{"compound": "hexagonal Pb₅As₃O₉Cl", "space_group": "P6₃/m, No. 176", "method": "DFT-HSE06", "calculated band gap [eV]": 3.6}
{"compound": "V4MnIr5", "space_group": "P4/mmm", "method": "DFT-r2SCAN", "shear modulus [GPa]": 123, "Young's modulus [GPa]": 320, "Poisson ratio": 0.30, "density [g/cm³]": 14.8, "hydrostatic bulk modulus [GPa]": 265, "universal anisotropy index": 0.57}